First-principles data

| Formula | Theory | Valence band lineup (SiGe measured from Sb2S3) [eV] | Conduction band lineup (SiGe measured from Sb2S3) [eV] |
|---|---|---|---|
| F-43m SiGe(110) on Pnma Sb2S3(100) | r²SCAN+rVV10 with HSE06 band edges | 0.83 | 0.06 |